crystal  space group  theory  remark  conduction-band effective mass [m0]
CsAuSe2S  C2/c  GGA-PBEsol  -  0.36
MoInO4  Cmmm  HISS  doubtful  2.05